Rb₃LuCl₆ in R3̄, #148 by WC => C33 17.53 GPa, C44 2.60 GPa, Poisson's ratio (Voigt–Reuss–Hill average) 0.408, polycrystalline P-wave velocity 2.481 km s⁻¹, polycrystalline transverse sound velocity 0.980 km s⁻¹, Θ_D (elastic) 102.3 K
ordered Sc₀.₇₅Al₀.₂₅N in R3̄m, #166 by r2SCANh => theoretical min. direct gap 2.594 eV
Na₃TeF in Pm3̄m, #221, ε_biax = -1.6% in the (001) plane by DFT-LDA => volume per atom 18.6 Å3/atom
B3 beryllium telluride, +2.25% shear deformation between [110] and [001] by GFN1-xTB (tight binding) => min. optical phonon freq. at Γ (imag. as negative) 624.9 cm-1
ZnAlBiTe in R3m, #160, lattice fixed to that of ZnAlSbTe by HSE06 hybrid DFT => theoretical min. direct gap 1.225 eV
TaPt₂ in Cmcm, #63, under uniaxial strain of -1.5% in the [100] direction by MACE-MPA-0 (machine-learned potential) (remark: without LO-TO splitting) => maximum zone-center phonon frequency (no LO-TO splitting) 172 cm-1
α-tantalum hemicarbide in P3̄m1, #164 by r2SCAN meta-GGA => density of states within about 0.4 eV of the Fermi energy 0.245 states/eV per atom, maximum phonon frequency at Γ (simulation cell) 683.2 cm-1
Sb₂SSeTe in P2₁/m, #11, +3% biaxial strain parallel to (010), zero out-of-plane strain by MACE-MPA-0+D3(BJ) (machine-learned potential) => E_strain 9.271 meV/atom, direction-averaged in-plane stress σ_ip (positive for tension) 1.534 GPa
MoW3Te8 in P-6m2 by rVV10 => min. optical phonon freq. at Γ (imag. as negative) 66.56 cm-1
Rb₂AuH₅ in I4mm, #107 by r2SCAN meta-GGA => min. optical phonon freq. at Γ (imag. as negative) 63.52 cm-1, direction-averaged optical dielectric constant 2.958, long-wavelength index of refraction (isotropic average) 1.720
Ba2Zn4AlGaIn2 in Amm2 by r2SCAN meta-GGA => min. optical phonon freq. at Γ (imag. as negative) 43.21 cm-1
La₄YSi₂O₁₂ in Cm, #8 by WC (remark: doubtful: it includes the strain energy of another functional's geometry) => formation enthalpy -3.24 eV per atom
BaAuCuZn in R3m, #160 by AM05 => volume per atom 23.0 Å3/atom
Ti₂Sn in P6₃/mmc, #194 by r2SCAN meta-GGA => formation enthalpy -0.38 eV per atom
Ba4AlGaTe8 in Pm by GAM => theoretical band gap 0.00 eV
V2GaC in R3m by r2SCAN meta-GGA => volume per atom 11.8 Å3/atom